Calculated properties

Q: What does HISS give for a Cl substitutional on C in 4H-SiC (hexagonal C site, spin moment 0 μB in charge state +3 and 1 μB in charge state +2, metastable in charge state +3) (remark: such values missed their lab check)?
A: The relaxation energy (charge +3, from the geometry of charge +2) is 0.72 eV, the Huang Rhys factor (charge +3, from the geometry of charge +2) is 13, the effective phonon energy (charge +3, along the +3/+2 configuration coordinate) is 52 meV, the relaxation energy (charge +2, from the geometry of charge +3) is 0.45 eV, the Huang Rhys factor (charge +2, from the geometry of charge +3) is 7.9 and the effective phonon energy (charge +2, along the +3/+2 configuration coordinate) is 51 meV.